Computed values

formula; space group; functional; result
Y2CeCaN4; P2/m, no. 10; r2SCAN with spin–orbit coupling; "SOC-induced valence-band spin splitting 0.00 meV; k-linear spin-splitting coefficient of the valence band 0.00 eV Å; magnitude of the conduction-band spin splitting 0.00 meV; coefficient α of the linear-in-k spin splitting in the conduction band 0.00 eV Å"
C8H7ClN2; C2/c, no. 15; r2SCAN with spin–orbit coupling; "SOC-induced valence-band spin splitting 0.00 meV; k-linear spin-splitting coefficient of the valence band 0.00 eV Å; magnitude of the conduction-band spin splitting 0.00 meV; coefficient α of the linear-in-k spin splitting in the conduction band 0.00 eV Å"
CsKSiF6; P312; r2SCAN with spin–orbit coupling; "SOC-induced valence-band spin splitting 0.00 meV; magnitude of the conduction-band spin splitting 0.00 meV"
Ca2PbMgTe4; P2/m; r2SCAN with spin–orbit coupling; "SOC-induced valence-band spin splitting 0.00 meV; k-linear spin-splitting coefficient of the valence band 0.00 eV Å; magnitude of the conduction-band spin splitting 0.00 meV; coefficient α of the linear-in-k spin splitting in the conduction band 0.00 eV Å"
ThSrNa2Te4; P2/m, no. 10; r2SCAN with spin–orbit coupling; "SOC-induced valence-band spin splitting 0.00 meV; k-linear spin-splitting coefficient of the valence band 0.00 eV Å; magnitude of the conduction-band spin splitting 0.00 meV; coefficient α of the linear-in-k spin splitting in the conduction band 0.00 eV Å"
CuYOS; P4/nmm, no. 129; r2SCAN with spin–orbit coupling; "SOC-induced valence-band spin splitting 0.00 meV; k-linear spin-splitting coefficient of the valence band 0.00 eV Å; magnitude of the conduction-band spin splitting 0.00 meV; coefficient α of the linear-in-k spin splitting in the conduction band 0.00 eV Å"
InCs4AsCl12; P4/mmm, no. 123; r2SCAN with spin–orbit coupling; "SOC-induced valence-band spin splitting 0.00 meV; k-linear spin-splitting coefficient of the valence band 0.00 eV Å; magnitude of the conduction-band spin splitting 0.00 meV; coefficient α of the linear-in-k spin splitting in the conduction band 0.00 eV Å"
SnGa2SrO6; R-3, no. 148; r2SCAN with spin–orbit coupling; "SOC-induced valence-band spin splitting 0.00 meV; k-linear spin-splitting coefficient of the valence band 0.00 eV Å; magnitude of the conduction-band spin splitting 0.00 meV; coefficient α of the linear-in-k spin splitting in the conduction band 0.00 eV Å"
SnGe2Te2Se; Cmc21, no. 36; r2SCAN with spin–orbit coupling; "SOC-induced valence-band spin splitting 12 meV; magnitude of the conduction-band spin splitting 1 meV"
Cs3AsO3; P213, no. 198; r2SCAN with spin–orbit coupling; "SOC-induced valence-band spin splitting 0.00 meV; magnitude of the conduction-band spin splitting 1 meV"
Sn2IrCoZr2Li2; P-4m2, no. 115; r2SCAN with spin–orbit coupling; "SOC-induced valence-band spin splitting 0.00 meV; k-linear spin-splitting coefficient of the valence band 0.05 eV Å; magnitude of the conduction-band spin splitting 28 meV; coefficient α of the linear-in-k spin splitting in the conduction band 0.17 eV Å"
AlRbP2S7; C2, no. 5; r2SCAN with spin–orbit coupling; "SOC-induced valence-band spin splitting 1 meV; magnitude of the conduction-band spin splitting 4 meV"
SnMgO3; I4/mcm, no. 140; r2SCAN with spin–orbit coupling; "SOC-induced valence-band spin splitting 0.00 meV; k-linear spin-splitting coefficient of the valence band 0.00 eV Å; magnitude of the conduction-band spin splitting 0.00 meV; coefficient α of the linear-in-k spin splitting in the conduction band 0.00 eV Å"
AuRbSe2; Cmcm, no. 63; r2SCAN with spin–orbit coupling; "SOC-induced valence-band spin splitting 0.00 meV; k-linear spin-splitting coefficient of the valence band 0.00 eV Å; magnitude of the conduction-band spin splitting 0.00 meV; coefficient α of the linear-in-k spin splitting in the conduction band 0.00 eV Å"
C12H12CdI2N6; P-1; r2SCAN with spin–orbit coupling; "SOC-induced valence-band spin splitting 0.00 meV; k-linear spin-splitting coefficient of the valence band 0.00 eV Å; magnitude of the conduction-band spin splitting 0.00 meV; coefficient α of the linear-in-k spin splitting in the conduction band 0.00 eV Å"
MgSrB2O5; P21/c, no. 14; r2SCAN with spin–orbit coupling; "SOC-induced valence-band spin splitting 0.00 meV; k-linear spin-splitting coefficient of the valence band 0.00 eV Å; magnitude of the conduction-band spin splitting 0.00 meV; coefficient α of the linear-in-k spin splitting in the conduction band 0.00 eV Å"
Li2SeBr6; P-31m, no. 162; r2SCAN with spin–orbit coupling; "SOC-induced valence-band spin splitting 0.00 meV; k-linear spin-splitting coefficient of the valence band 0.00 eV Å; magnitude of the conduction-band spin splitting 0.00 meV; coefficient α of the linear-in-k spin splitting in the conduction band 0.00 eV Å"
Sn2MgCa3; Ibam, no. 72; r2SCAN with spin–orbit coupling; "SOC-induced valence-band spin splitting 0.00 meV; k-linear spin-splitting coefficient of the valence band 0.00 eV Å; magnitude of the conduction-band spin splitting 0.00 meV; coefficient α of the linear-in-k spin splitting in the conduction band 0.00 eV Å"
C8H6N6NiZn; C2/c, no. 15; r2SCAN with spin–orbit coupling; "SOC-induced valence-band spin splitting 0.00 meV; k-linear spin-splitting coefficient of the valence band 0.00 eV Å; magnitude of the conduction-band spin splitting 0.00 meV; coefficient α of the linear-in-k spin splitting in the conduction band 0.00 eV Å"
Ta3SeBr6Cl; P3m1, no. 156; r2SCAN with spin–orbit coupling; "SOC-induced valence-band spin splitting 9 meV; k-linear spin-splitting coefficient of the valence band 0.09 eV Å; magnitude of the conduction-band spin splitting 20 meV; coefficient α of the linear-in-k spin splitting in the conduction band 0.12 eV Å"
MgYCsSe3; P21/m, no. 11; r2SCAN with spin–orbit coupling; "SOC-induced valence-band spin splitting 0.00 meV; k-linear spin-splitting coefficient of the valence band 0.00 eV Å; magnitude of the conduction-band spin splitting 0.00 meV; coefficient α of the linear-in-k spin splitting in the conduction band 0.00 eV Å"
C14H16N2S4; C2/c, no. 15; r2SCAN with spin–orbit coupling; "SOC-induced valence-band spin splitting 0.00 meV; k-linear spin-splitting coefficient of the valence band 0.00 eV Å; magnitude of the conduction-band spin splitting 0.00 meV; coefficient α of the linear-in-k spin splitting in the conduction band 0.00 eV Å"
SnAlAgSe4; Imma, no. 74; r2SCAN with spin–orbit coupling; "SOC-induced valence-band spin splitting 0.00 meV; k-linear spin-splitting coefficient of the valence band 0.00 eV Å; magnitude of the conduction-band spin splitting 0.00 meV; coefficient α of the linear-in-k spin splitting in the conduction band 0.00 eV Å"
SrKPS4; Pnma, no. 62; r2SCAN with spin–orbit coupling; "SOC-induced valence-band spin splitting 0.00 meV; k-linear spin-splitting coefficient of the valence band 0.00 eV Å; magnitude of the conduction-band spin splitting 0.00 meV; coefficient α of the linear-in-k spin splitting in the conduction band 0.00 eV Å"